| compound | case | method | mean Bader charge of Eu [e] | mean Bader charge of Hf [e] | mean Bader charge of O [e] |
|---|---|---|---|---|---|
| Eu-substituted m-phase HfO<sub>2</sub> (P21/c) with a Eu cation fraction of 18.8% and a compensating O-vacancy fraction of 4.69% | stress-free, one quasi-random Hf26Eu6O61 cell | r2SCAN+rVV10 | 2.20 | 2.71 | -1.37 |